Task: estimate the r2SCAN with spin–orbit coupling result for Y2Ti2Co15 in R-3m.
Answer: orbital magnetic moment of yttrium with spins along c -0.019 μ_B, orbital magnetic moment of titanium with spins along c -0.024 μ_B, Y orbital moment for magnetization along the a axis -0.016 μ_B and Ti orbital moment for magnetization along the a axis -0.024 μ_B